crystal	system	method	remark	result
wurtzite CoO(0001) with 5.7 bridging OH per nm² (a model of cobalt's native oxide)	reaction O-H* + MoO2Cl2 → O-MoO2Cl* + HCl at a full inhibitor layer of acetylacetone (enol) (bound by Hacac + OH* → C5H7O2* + H2O; 2.8 per nm²), 1.40 nm² cell, gas at 10 Pa	transition-state theory on optB88-vdW//r2SCAN+rVV10	not checked against measurements; from a constrained structure, not a true saddle; the top may be a constrained point on the way into the layer; the true top may be higher; this method nearly closes the oxide's gap; with estimated vibrations	Arrhenius activation energy of the reaction from the adsorbed state (400 °C) 1.72 eV; log10 of the rate constant of the reaction from the adsorbed state in s⁻¹ (400 °C) -0.5; log10 of the reaction probability per collision (400 °C) -0.2
amorphous Si3N4, surface groups: 4.3 NH2/nm² + 4.3 NH/nm²	H2O adsorbed on a full inhibitor layer of 2,2,6,6-tetramethyl-3,5-heptanedione (enol) (bound by Hthd + NH2* → C11H19O2* + NH3; 1.7 per nm²), 1.16 nm² cell	r2SCAN+rVV10	one patch of a glass that a learned potential made; the slab has a lower form	shortest distance from the molecule's H to the surface's O 1.73 Å; shortest distance from the molecule's O to the surface's H 1.95 Å; net Bader charge of the adsorbed molecule -0.01 e
bare amorphous HfO2 surface	reaction [C6H6N]* + Ru(tmm)(CO)3 → [C6H6N]Ru(tmm)(CO)2* + CO (Ru(tmm)(CO)3 = tricarbonyl(trimethylenemethane)ruthenium) at a full inhibitor layer of aniline (bound by aniline → C6H6N* + H*; 1.7 per nm²), 1.19 nm² cell	rev-vdW-DF2//r2SCAN+rVV10	not checked against measurements; one patch of a glass that a learned potential made	reaction energy (from the separated reactants to the adsorbed products) 1.24 eV; reaction energy (from the separated reactants to the separated products) 1.14 eV
amorphous MoO3 with 4.1 OH per nm² (a model of molybdenum's native oxide), carrying the product of O-H* + Mo(NtBu)2(NMe2)2 → O-Mo(NtBu)2(NMe2)* + HNMe2	reaction Mo(NtBu)2(NMe2)* + H2 → MoH(NtBu)2* + HNMe2, 1.46 nm² cell	r2SCAN+rVV10	not checked against measurements; one patch of a glass that a learned potential made	reaction energy (from the separated reactants to the separated products) 0.87 eV
amorphous Al2O3 at an OH density of 7.2 per nm² with adsorbed Ru(chd)(CO)2*, formed by loss of CO from Ru(chd)(CO)3	reaction Ru(chd)(CO)2* + H2 → Ru(chd)(CO)(H2)* + CO, 1.11 nm² cell	r2SCAN+rVV10	not checked against measurements; one patch of a glass that a learned potential made; the ligand could probably leave far faster unaided; the slab has a lower form	activation barrier (from the adsorbed state) 1.89 eV; transition-state energy (relative to the separated reactants) 1.78 eV
bare Cu(111)	reaction C2H5S2* → C2H4S + SH* at a full inhibitor layer of 1,2-ethanedithiol (bound by ethanedithiol → C2H5S2* + ½ H2; 6.1 per nm²), 1.48 nm² cell	transition-state theory on r2SCAN+rVV10	this method missed its lab check on layers' densities and losses; with estimated vibrations	Arrhenius activation energy of desorption of the gaseous product (250 °C) 0.44 eV; log10 of the prefactor of desorption of the gaseous product in s⁻¹ (250 °C) 17.1; log10 of the rate constant of desorption of the gaseous product in s⁻¹ (250 °C) 12.8
pristine Rh(111)	MoO2Cl2 adsorbed on a full inhibitor layer of aniline (bound by aniline → C6H6N* + ½ H2; 3.0 per nm²), 0.99 nm² cell, gas at 10 Pa	transition-state theory on r2SCAN+rVV10	not checked against measurements; r2SCAN+rVV10's magnetism here may be an artefact; with estimated vibrations	log10 of the equilibrium fractional coverage by the intact molecule, ignoring reactions (400 °C) -5.7
amorphous SiO2 film surface with an areal OH density of 4.1/nm²	reaction [C8H18O3P]* + Mo(CO)6 → [C8H18O3P]Mo(CO)5* + CO at a full inhibitor layer of octylphosphonic acid (bound by OctPO3H2 + OH* → PC8H18O3* + H2O; 4.1 per nm²), less one molecule per cell,, 1.45 nm² cell	ωB97M-V//r2SCAN+rVV10	not checked against measurements; an unconfirmed saddle; one patch of a glass that a learned potential made; the reference layer relaxed to a lower form; the slab has a lower form	transition-state energy (relative to the separated reactants) 1.43 eV; activation barrier (from the adsorbed state) 1.97 eV
a-WO3 surface (4.1 OH nm⁻²) representing the native oxide of tungsten	reaction O-H* + Mo(NMe2)4 → O-Mo(NMe2)3* + HNMe2 (Mo(NMe2)4 = tetrakis(dimethylamido)molybdenum), 1.46 nm² cell, gas at 10 Pa	transition-state theory on optB88-vdW//r2SCAN+rVV10	r2SCAN+rVV10 missed its lab check on sticking probabilities; a lower path may exist; one patch of a glass that a learned potential made	log10 of the rate constant of the reaction from the adsorbed state in s⁻¹ (250 °C) 12.5; log10 of the reverse rate constant in s⁻¹ (250 °C) 7.2; log10 of the reaction probability per collision (250 °C) 0.0
H-terminated 4H-SiC(0001) (one H per surface Si atom)	reaction Si-H* + Hf(OtBu)4 → Si-Hf(OtBu)3* + tBuOH (Hf(OtBu)4 = tetrakis(tert-butoxo)hafnium), 1.56 nm² cell, gas at 10 Pa	transition-state theory on ωB97M-V//r2SCAN+rVV10	r2SCAN+rVV10 missed its lab check on sticking probabilities; from a constrained structure, not a true saddle; on the hexagonally stacked one of this polytype's two terraces; with estimated vibrations	Arrhenius activation energy of the reaction from the adsorbed state (250 °C) 2.23 eV; log10 of the rate constant of the reaction from the adsorbed state in s⁻¹ (250 °C) -12.8; log10 of the reaction probability per collision (250 °C) -24.1
TiN (100), bare	reaction HfCl4 → HfCl3* + Cl* at a full inhibitor layer of aniline (bound by aniline → C6H6N* + ½ H2; 4.5 per nm²), less one molecule per cell,, 1.78 nm² cell, gas at 10 Pa	transition-state theory on rev-vdW-DF2//r2SCAN+rVV10	not checked against measurements; from a constrained structure, not a true saddle; the top may be a constrained point on the way into the layer; with estimated vibrations	log10 of the reverse rate constant in s⁻¹ (250 °C) -10.0; log10 of the reaction probability per collision (250 °C) -5.3
bare C54-phase TiSi2(001)	reaction C4H9S* → C4H9* + S* at a full inhibitor layer of butanethiol (bound by BuSH → C4H9S* + H*; 5.1 per nm²), 1.57 nm² cell	r2SCAN+rVV10	the slab has a lower form	S-C distance at the transition state (a bond that the reaction breaks) 2.60 Å; lower bound on the transition state's imaginary frequency 181 cm-1